Crystal & Symmetry & System & measured & Theory & Remark & Specific surface energy [J/m^2] \\
\hline
Zr3Al & Pm-3m & (111) surface, 7.6 Å film & - & BLYP & doubtful: it includes the strain energy of another functional's geometry & 1.41 \\
MoOSe & P213 & (001) surface, 5.6 Å film & - & PET-OMAD-S (machine-learned potential) & doubtful: the cells may differ in a second way, such as a distortion that only some of them made, so their differences needn't come from the stated change & -0.12 \\
NiPtGe$_2$(010) & #11 & 3.6 Å thick film & - & PBE & doubtful: it includes the strain energy of another functional's geometry & 0.86 \\
Ta2Co & I4/mcm & (101) surface, 5.7 Å film & - & EAM (force field) & - & 2.29 \\
Na6SiTe & P-6m2 & (11-20) surface, 8.0 Å film & - & PET-OMat-S (machine-learned potential) & - & 0.26 \\
CuPt-ordered GaAs$_{0.5}$Sb$_{0.5}$(11$\bar{2}$0) & #160 & 10.6 Å thick film & - & PET-MAD-S 1.6 (machine-learned potential) & - & 0.57 \\
rutile VO2 & P42/mnm & (100) surface, 4.5 Å film & - & PBEsol & - & 0.84 \\
hcp gold(0001) & - & 4.8 Å thick film & Au (Fm-3m): mean surface energy 1.41 J/m² (near melting point) & LDA & doubtful: it includes the strain energy of another functional's geometry & 1.14 \\
AgAl & I41/amd & (001) surface, 6.3 Å film & - & r2SCAN & doubtful: it includes the strain energy of another functional's geometry & 1.07 \\
CrB-type CaSi & Cmcm & (001) surface, 9.7 Å film & - & PBEsol & - & 0.90 \\
AgY$_2$KO$_4$(010) & #12 & 3.4 Å thick film & - & PBE & doubtful: it includes the strain energy of another functional's geometry & 0.83 \\
aluminum arsenide(110) & - & 10.1 Å thick film & - & PBEsol & doubtful: it includes the strain energy of another functional's geometry & 0.80 \\
Mg3Sn & Pm-3m & (111) surface, 7.7 Å film & - & PET-OMAD-S (machine-learned potential) & - & 0.57 \\
ordered AlP$_{0.5}$As$_{0.5}$(11$\bar{2}$0) & #160 & 7.9 Å thick film & - & r2SCAN & doubtful: it includes the strain energy of another functional's geometry & 0.92 \\
ordered PbS$_{0.5}$Se$_{0.5}$(11$\bar{2}$0) & #166 & 8.6 Å thick film & - & PET-OMat-S (machine-learned potential) & - & 0.24 \\
PtCu(110) & #123 & 9.8 Å thick film & - & PET-OMat-S (machine-learned potential) & - & 1.75 \\
NbP & I41md & (110) surface, 10.6 Å film & - & r2SCAN & doubtful: it includes the strain energy of another functional's geometry & 2.28 \\
NbSiC$_2$(11$\bar{2}$0) & #156 & 8.0 Å thick film & - & r2SCAN & doubtful: it includes the strain energy of another functional's geometry & 2.04 \\
Co$_2$RhRu$_2$(11$\bar{2}$0) & #160 & 5.2 Å thick film & - & r2SCAN & doubtful: it includes the strain energy of another functional's geometry & 2.61 \\
hafnium mononitride(10$\bar{1}$0) & #194 & 5.5 Å thick film & - & PET-OMAD-S (machine-learned potential) & - & 1.94 \\
monoclinic gallium(III) oxide(100) & - & 17.9 Å thick film & - & RPBE & doubtful: it includes the strain energy of another functional's geometry & 0.31 \\
orthorhombic dimolybdenum carbide(010) & - & 12.0 Å thick film & - & LDA & doubtful: it includes the strain energy of another functional's geometry & 3.53 \\
β-silver(I) telluride(010) & - & 4.4 Å thick film & - & MACE-MPA-0 (machine-learned potential) & - & 0.20 \\
orthorhombic ScTaRu$_{2}$Si$_{2}$ & #31 & (100) face, 6.0 Å film & - & PBE & - & 2.33 \\